First-principles data

a free-standing (001) film of 6 cation layers cut from antipolar orthorhombic (Pbca) Hf0.5Zr0.5O2 (indexed on a 10.0 × 5.2 × 5.1 Å cell, Hf and Zr in alternate planes, bare, doped with 1 Ti for Hf per 53 Å² cell, dopants in the second cation layer) was studied in r²SCAN+rVV10 (remark: this method missed its lab check; includes a lasting rearrangement of the host), where its segregation energy from the film's middle (negative if favorable) equals -0.152 eV per Ti. a slab model of the monoclinic HfO2 (111) surface (P21/c, free-standing, 6 cation layers) (bare, doped with 1 Ti for Hf per 49 Å² cell, dopants in the second cation layer) was studied in LDA on r²SCAN+rVV10 geometries (remark: the same calculation in r2SCAN+rVV10 missed its lab check), where its segregation energy from the film's middle (negative if favorable) equals -0.138 eV per Ti.